Calculated properties

Calculations on AsMg₃₂Nb₁₅O₇₂ (P3) with r2SCAN yield a ρ_calc of 4.40 g/cm3, a formation energy with respect to competing phases of 7 meV/atom and a cohesive energy Ec of 5.94 eV/atom. With r2SCAN, we obtain for Ca2TiPt7As3 (I-4m2) a magnetization M of 0.00 Bohr magnetons per atom. Calculations on Au2PbSb (P-6m2) with r2SCAN yield an average volume per atom of 24.6 Å³/atom. With r2SCAN, we obtain for Ti₃W (P2₁/m) a rigidity modulus of 48 GPa and an E-modulus of 128 GPa.